Calculations on titanium replacing aluminum in AlN (uncharged, spin magnetic moment 1 μ_B) with HSE06 yield a radial distance R of the 3 nearest N atoms from Ti of 1.99 Å, a Ti–N stretching force constant for the 3 nearest N neighbors of 9.5 eV/Å², a Ti–N distance (4th nearest N atom) of 2.04 Å and a k_stretch(Ti–N) for the 4th nearest N of 7.4 eV/Å².